Computed values

## Ta₂MoO₆ (001) [P4₂/mnm], d_slab = 12.8 Å
r2SCAN results
theoretical energy band gap: 0.00 eV

## B1 USb
PBEsol results
N(E) within ~0.2 eV of EF: 3.694 states/eV per atom
average band velocity magnitude at EF: 0.898 10⁵ m/s
spin polarization around the Fermi energy: 86.14 %
maximum atom-resolved spin moment: 2.244 μ_B
measured: ordered moment = 2.82 μB (NaCl type, for U, extrapolated to 0 K, neutron diffraction)

## K₃Zn₂F₇ [I4/mmm], rubidium dopant on a potassium site (12-fold site), site fraction 1/6
DD-PBE0 results
theoretical maximum bandgap in the neighbourhood of the Fermi energy: 9.734 eV
theoretical HOMO-LUMO gap: 9.734 eV

## Pb₄SnS₄Se [C2/m], neutral tin-on-lead antisite (next to 6 S), relative to the pure elements, supercell of 30 atoms
HSE06 results
remark: doubtful: it includes the strain energy of another functional's geometry
defect formation enthalpy ΔHf: 0.43 eV

## ordered Hf₀.₈Zr₀.₂C [I4/m]
TASK results
theoretical energy band gap: 0.00 eV

## AuCu3-type UTl₃, lanthanum dopant on a uranium site, site fraction 1/8
r2SCAN results
N(E) within ~0.4 eV of EF: 0.553 states/eV per atom
spin polarization around the Fermi energy: 3.62 %
total magnetic moment per cell: 2.374 μ_B
maximum atom-resolved spin moment: 2.694 μ_B

## ScGa2AlN4 [Ama2]
HSE06 results
mass density: 4.684 g/cm^3
mean nearest-neighbor separation: 1.944 angstrom
length of lattice vector a: 6.450 angstrom
cell length b: 6.450 angstrom
c-axis lattice parameter: 9.117 angstrom
average distance d_avg from Sc to the 4 nearest atoms: 2.074 angstrom

## Ag₆Al [R3̄]
SevenNet-0 (machine-learned potential) results
formation energy per atom: -0.05 eV/atom